Simulation summary

Calculations on the Ti₅Si₂N₈(0001) surface (P-3m1, trigonal) with r²SCAN yield a work function φ of 5.09 eV.